According to r2SCAN meta-GGA, Mg8NiPt2 (space group C2/m) has a bare plasma frequency ω_pl of 5.56 eV, a r.m.s. Fermi speed of 7.73 ×10⁵ m/s, a resistivity–mean free path product (ρλ) of 13.1 ×10⁻¹⁶ Ω m², a minimum plasma frequency of 4.84 eV, a largest intraband plasma frequency of 6.00 eV and a product of bulk resistivity and mean free path (ρ_0λ) along the optimal axis of 11.3 ×10⁻¹⁶ Ω m².